Computed values

| formula | space group | functional | result |
|---|---|---|---|
| RaIr2Si2 | I4/mmm, No. 139 | DFT-PBEsol | cell volume per atom 20.8 Å³/atom |
| Ag2Cd5In4Se12 | P21 | DFT-HSE06 | theoretical bandgap 1.50 eV |
| CsNa2BAs2 | I4/mmm, No. 139 | rev-vdW-DF2 | formation enthalpy -0.36 eV atom⁻¹ |
| SrPd3Be2 | P6/mmm, No. 191 | DFT-r2SCAN | theoretical density 7.51 g/cm³; energy above the lowest-energy combination of other phases -18 meV per atom; N(E_F) 0.29 per eV per atom |